Computed values

V12PdGe3 (Pmmm, No. 47) was studied in DFT-r2SCAN, where its average Bader volume per V atom equals 11.6 Å3, its average Bader volume per Pd atom equals 19.7 Å3 and its average Bader volume per Ge atom equals 18.3 Å3.

Li2CuSn (F-43m, No. 216) was studied in DFT-r2SCAN, where its average Bader volume per Li atom equals 3.6 Å3, its average Bader volume per Cu atom equals 20.9 Å3 and its average Bader volume per Sn atom equals 33.2 Å3.

Within DFT-r2SCAN, LuMn4Al8 (I4/mmm, No. 139) is found to have an average Bader volume per Lu atom of 15.2 Å3, an average Bader volume per Mn atom of 18.7 Å3 and an average Bader volume per Al atom of 13.4 Å3.

NiP4O11 (P21/c) was studied in r²SCAN+U, where its average Bader volume per Ni atom equals 8.7 Å3, its average Bader volume per P atom equals 2.9 Å3 and its average Bader volume per O atom equals 16.0 Å3.

Within r²SCAN+U, MnSO4 (Cmcm) is found to have an average Bader volume per Mn atom of 10.2 Å3, an average Bader volume per S atom of 3.5 Å3 and an average Bader volume per O atom of 14.7 Å3.

Sr2MgIn2 (C2/m, No. 12) was studied in DFT-r2SCAN, where its average Bader volume per Sr atom equals 23.6 Å3, its average Bader volume per Mg atom equals 12.8 Å3 and its average Bader volume per In atom equals 52.5 Å3.

Sr2BiZrO6 (P21/c, No. 14) was studied in DFT-r2SCAN, where its average Bader volume per Sr atom equals 16.7 Å3, its average Bader volume per Bi atom equals 14.9 Å3, its average Bader volume per Zr atom equals 10.1 Å3 and its average Bader volume per O atom equals 14.8 Å3.

La6CoIn (C2/m, No. 12) was studied in DFT-r2SCAN, where its average Bader volume per La atom equals 33.0 Å3, its average Bader volume per Co atom equals 22.7 Å3 and its average Bader volume per In atom equals 43.5 Å3.

Within DFT-r2SCAN, BaNb2O3(PO4)2 (R-3c, No. 167) is found to have an average Bader volume per Ba atom of 24.6 Å3, an average Bader volume per Nb atom of 8.9 Å3, an average Bader volume per P atom of 2.8 Å3 and an average Bader volume per O atom of 15.6 Å3.

AuGaS2 (Fdd2, No. 43) was studied in DFT-r2SCAN, where its average Bader volume per Au atom equals 25.9 Å3, its average Bader volume per Ga atom equals 12.5 Å3 and its average Bader volume per S atom equals 24.9 Å3.

Within r²SCAN+rVV10, K3TlIn2I6 (C2/m) is found to have an average Bader volume per K atom of 22.8 Å3, an average Bader volume per Tl atom of 34.1 Å3, an average Bader volume per In atom of 33.2 Å3 and an average Bader volume per I atom of 56.8 Å3.

Sc2Ti2Sb2N (I4/mmm, No. 139) was studied in DFT-r2SCAN, where its average Bader volume per Sc atom equals 11.9 Å3, its average Bader volume per Ti atom equals 11.0 Å3, its average Bader volume per Sb atom equals 35.0 Å3 and its average Bader volume per N atom equals 12.4 Å3.

Within DFT-r2SCAN, Na6PdP2 (R-3m, No. 166) is found to have an average Bader volume per Na atom of 10.7 Å3, an average Bader volume per Pd atom of 34.9 Å3 and an average Bader volume per P atom of 46.5 Å3.

AmMoN3 (C2/c) was studied in DFT-r2SCAN, where its average Bader volume per Am atom equals 18.2 Å3, its average Bader volume per Mo atom equals 11.9 Å3 and its average Bader volume per N atom equals 15.3 Å3.

TiFeSb (Pnma, No. 62) was studied in DFT-r2SCAN, where its average Bader volume per Ti atom equals 11.7 Å3, its average Bader volume per Fe atom equals 13.9 Å3 and its average Bader volume per Sb atom equals 25.7 Å3.

Within DFT-r2SCAN, La3As2O7Br (P42/mnm) is found to have an average Bader volume per La atom of 18.7 Å3, an average Bader volume per As atom of 19.4 Å3, an average Bader volume per O atom of 14.1 Å3 and an average Bader volume per Br atom of 37.0 Å3.

Within DFT-r2SCAN, HfRh2P2 (P-3m1, No. 164) is found to have an average Bader volume per Hf atom of 13.0 Å3, an average Bader volume per Rh atom of 16.5 Å3 and an average Bader volume per P atom of 15.8 Å3.

Within DFT-r2SCAN, SnNb6S8 (P-3, No. 147) is found to have an average Bader volume per Sn atom of 26.8 Å3, an average Bader volume per Nb atom of 13.3 Å3 and an average Bader volume per S atom of 20.7 Å3.

Within DFT-r2SCAN, La2Pd6GaB (Pmmn, No. 59) is found to have an average Bader volume per La atom of 21.2 Å3, an average Bader volume per Pd atom of 19.9 Å3, an average Bader volume per Ga atom of 15.7 Å3 and an average Bader volume per B atom of 6.6 Å3.

Within DFT-r2SCAN, Cu5Al (Amm2, No. 38) is found to have an average Bader volume per Cu atom of 12.7 Å3 and an average Bader volume per Al atom of 7.7 Å3.

Within r²SCAN+rVV10, LaMg5Sb4 (P-3m1, No. 164) is found to have an average Bader volume per La atom of 25.5 Å3, an average Bader volume per Mg atom of 7.6 Å3 and an average Bader volume per Sb atom of 52.7 Å3.

CsAgCeCl6 (P-31c, No. 163) was studied in r²SCAN+rVV10, where its average Bader volume per Cs atom equals 38.5 Å3, its average Bader volume per Ag atom equals 18.8 Å3, its average Bader volume per Ce atom equals 17.6 Å3 and its average Bader volume per Cl atom equals 33.4 Å3.

Within DFT-r2SCAN, TlGaF4 (C2/c, No. 15) is found to have an average Bader volume per Tl atom of 26.8 Å3, an average Bader volume per Ga atom of 6.5 Å3 and an average Bader volume per F atom of 13.4 Å3.

Within DFT-r2SCAN, AgAu (I41/amd) is found to have an average Bader volume per Ag atom of 15.8 Å3 and an average Bader volume per Au atom of 19.0 Å3.